Within r²SCAN, trigonal Ni2Pd2Au in P-3m1, No. 164 is found to have a maximum magnetic moment on an individual atom of 1.06 μB, a spontaneous magnetization of 0.00 T, an unsigned degree of spin polarisation at EF of 0.00 % and an energy of the lowest non-ferromagnetic order relative to the ferromagnetic state of -9 meV per magnetic atom.
Within r²SCAN, the (01-12) surface plane of rhombohedral MoFe2Ru3 in R-3m, No. 166 is found to have a specific surface energy of 2.76 J m-2.
Within r²SCAN, hexagonal TiPt3 in P6_3/mmc, No. 194 is found to have a computed band gap Eg of 0.00 eV.
The (0001) surface of Zr8NbPb3C6 in P63/mcm was studied in r²SCAN, where its specific surface energy equals 1.52 J m-2.